DFT results

Crystal & Symmetry & Functional & Result \\
\hline
Bi2TeSe & R-3m & PET-OMat-S (machine-learned potential) & elastic constant C44 35.19 GPa; Poisson's ratio (Hill average) 0.356; longitudinal speed of sound in a polycrystal 2.814 km/s; transverse speed of sound in a polycrystal 1.332 km/s; elastic Debye temperature 142.8 K \\
PbCdTe2 & R-3m & SevenNet-0 (machine-learned potential) & elastic constant C44 15.35 GPa; Poisson's ratio (Hill average) 0.357; longitudinal speed of sound in a polycrystal 2.742 km/s; transverse speed of sound in a polycrystal 1.292 km/s; elastic Debye temperature 136.5 K \\
ScInN2 & P4/mmm & MACE-MPA-0 (machine-learned potential) & elastic constant C44 119.7 GPa \\
Y3ScB8 & P6/mmm & MACE-MPA-0 (machine-learned potential) & elastic constant C44 125.6 GPa; highest zone-centre vibration of the computed cell 697.6 cm⁻¹; energy of mixing from YB2 and ScB2 in the P6/mmm structure 27.84 meV/atom; Poisson's ratio (Hill average) 0.172; longitudinal speed of sound in a polycrystal 8.587 km/s; transverse speed of sound in a polycrystal 5.407 km/s \\